{"compound": "tetragonal CuZn2AlTe4 (copper zinc aluminum telluride)", "space_group": "I-42m, No. 121", "system": "Sn-for-Al substitution, substitution level 1/5", "method": "B3LYP", "calculated gap between filled and empty levels [eV]": 0.802, "net spin moment of the cell [μB]": 1, "largest spin moment on one atom [μB]": 0.117}